First-principles data

According to r2SCAN on HSE06 geometries, a defect pair of a Nb dopant on a Hf site and an O-site vacancy in monoclinic HfO2 (charge -2, spin 1/2, on the O site with 4 Hf at a mean 2.20 Å, about C1 symmetry, nucleus: Hf with 6 O at 2.10 to 2.22 Å, 3.09 Å from the atom with the most spin) has an atomic spin population (Voronoi partitioning) of 0.018 electrons. At the PBEsol on HSE06 geometries level, a Sc dopant on a Hf site in hafnon (HfSiO4) (charge +1, spin 1, about C1 symmetry, nucleus: Si with 4 O at 1.60 to 1.67 Å, 3.28 Å from the atom with the most spin) (remark: a lower, rearranged state exists) shows an atomic spin population (Voronoi partitioning) of -0.008 electrons.